Formula, Space group, System, Theory, Remark, Result
CuIn4, Ccce, "(110) surface, 5.5 Å film", PBEsol, doubtful, D(E) averaged from about 0.2 eV below to about 0.2 eV above E_F 0.539 states/eV per atom
(10-10) HfTi2N3 surface, "P-3m1, #164", film thickness 10.6 Å, LDA, "doubtful: the average over energy may be far from the value at the Fermi level itself, and can even change the other way", D(E) averaged from about 0.2 eV below to about 0.2 eV above E_F 0.448 states/eV per atom
In (indium), "Im-3m, #229", -, PBE, -, D(E) averaged from about 0.2 eV below to about 0.2 eV above E_F 0.472 states/eV per atom; mean Fermi speed 14.90 10⁵ m/s
Zr (zirconium), "Fm-3m, #225", "(001) surface, film thickness 6.7 Å", PBEsol, -, D(E) averaged from about 0.2 eV below to about 0.2 eV above E_F 1.804 states/eV per atom
ε-tricopper antimonide, -, -, r2SCAN, -, D(E) averaged from about 0.2 eV below to about 0.2 eV above E_F 0.261 states/eV per atom
CoTi, -, "film, in (110) orientation,, around 8 Å in thickness", PBEsol, -, D(E) averaged from about 0.2 eV below to about 0.2 eV above E_F 0.877 states/eV per atom
(110) NiW surface, "P4/mmm, #123", film thickness 7.5 Å, r2SCAN, -, D(E) averaged from about 0.2 eV below to about 0.2 eV above E_F 0.893 states/eV per atom
Cd3S2Se, "P-3m1, #164", -, LDA, -, D(E) averaged from about 0.2 eV below to about 0.2 eV above E_F 0.248 states/eV per atom
MgFeB4, "P6/mmm, #191", -, PBEsol, -, D(E) averaged from about 0.2 eV below to about 0.2 eV above E_F 0.464 states/eV per atom; degree of spin polarisation around E_F -2.90 %; maximum spin magnetic moment on a single atom 1.921 μB
(100) LaPd2Al2 surface, "P4/nmm, #129", film thickness 4.4 Å, PBEsol, -, D(E) averaged from about 0.2 eV below to about 0.2 eV above E_F 0.690 states/eV per atom
Ni2GeSi, P21, -, r2SCAN, -, D(E) averaged from about 0.2 eV below to about 0.2 eV above E_F 0.332 states/eV per atom
SnSi2Ge3, "P3m1, #156", -, PBEsol, doubtful, D(E) averaged from about 0.2 eV below to about 0.2 eV above E_F 0.022 states/eV per atom
(10-10) NiCu2Al3 surface, "P-3m1, #164", film thickness 3.6 Å, PBE, -, D(E) averaged from about 0.2 eV below to about 0.2 eV above E_F 0.479 states/eV per atom
FeCoNi, P3m1, "(11-20) surface, 10.0 Å film", PBE, -, D(E) averaged from about 0.2 eV below to about 0.2 eV above E_F 0.941 states/eV per atom; degree of spin polarisation around E_F -66.06 %; maximum spin magnetic moment on a single atom 2.822 μB
(001) Ti2Cu surface, "I4/mmm, #139", film thickness 15.9 Å, r2SCAN, -, D(E) averaged from about 0.2 eV below to about 0.2 eV above E_F 1.214 states/eV per atom
(111) L12 LiAu3 surface, -, film thickness 6.9 Å, RPBE+D3, doubtful, D(E) averaged from about 0.2 eV below to about 0.2 eV above E_F 0.424 states/eV per atom
HfSeTe, P3m1, "sheet, 1 layer", vdW-DF2, -, D(E) averaged from about 0.2 eV below to about 0.2 eV above E_F 0.183 states/eV per atom
TaS2 (tantalum disulfide), "R-3m, #166", "two-dimensional structure, 2-layer", r2SCAN+rVV10, -, D(E) averaged from about 0.2 eV below to about 0.2 eV above E_F 0.511 states/eV per atom
(001) Pt2Ge3 surface, "Pnma, #62", film thickness 9.3 Å, optB88-vdW, -, D(E) averaged from about 0.2 eV below to about 0.2 eV above E_F 0.338 states/eV per atom
PtNiSi, "I-4m2, #119", -, PBE, -, D(E) averaged from about 0.2 eV below to about 0.2 eV above E_F 0.516 states/eV per atom; mean Fermi speed 5.553 10⁵ m/s
EuGe2, P6/mmm, "(11-20) surface, 4.4 Å film", PBE, doubtful, D(E) averaged from about 0.2 eV below to about 0.2 eV above E_F 1.196 states/eV per atom; degree of spin polarisation around E_F 54.50 %
(0001) delta-Al3Ni2 surface, -, film thickness 4.9 Å, WC, doubtful, D(E) averaged from about 0.2 eV below to about 0.2 eV above E_F 0.400 states/eV per atom
(110) rock-salt lanthanum antimonide surface, -, film thickness 11.4 Å, PBE, -, D(E) averaged from about 0.2 eV below to about 0.2 eV above E_F 0.387 states/eV per atom
(010) Hf2TaNbC4 surface, "C2/m, #12", film thickness 6.4 Å, AM05, -, D(E) averaged from about 0.2 eV below to about 0.2 eV above E_F 0.414 states/eV per atom